{"compound": "interstitial carbon impurity at the Σ17 asymmetric grain boundary (1 -5 5)/(-7 -1 1) in body-centred cubic molybdenum, misorientation angle 61.9°", "system": "number 34 of 64 candidate sites, most stable first, ranked by a machine-learned force field, solute areal density 0.71 nm⁻²", "method": "r2SCAN + Landauer transport", "remark": "this method missed its lab check on pure metals' clean boundaries; may depend on the cell's size", "solute-induced increase in specific grain boundary resistance [fΩ m²]": -0.027, "AR [fΩ m²]": 0.925, "⟨R⟩ for electrons impinging from the (1 -5 5) grain [%]": 51.3, "⟨R⟩ for electrons impinging from the (-7 -1 1) grain [%]": 54.0, "Landauer conductance per unit area [×10¹⁵ S/m²]": 0.5692}